zinc-blende AlAs (F-43m) (+0.5% uniaxial strain along [001]) was studied in r2SCAN (remark: doubtful), where its me* equals 0.32 m_0. Experimentally, unstrained AlAs (F-43m) has an electron mass of 0.35 m_e (density-of-states, approximate).
ZnO (F-43m) was studied in PBEsol+D3(BJ), where its me* equals 0.10 m_0. In experiments on ZnO (hexagonal, P63mc), the electron mass is 0.27 m_e (300 K).
Within SCAN, 3C-SiC (F-43m) (+2% biaxial strain in the (110) plane) is found to have a me* of 0.29 m_0. In the lab, unstrained SiC (cubic, F-43m) shows an electron mass of 0.345 m_e (average mass at X valley).
cubic boron monophosphide was studied in LDA, where its me* equals 0.31 m_0. Experiment gives it an electron mass of 0.67 m_e (zincblende, 300 K).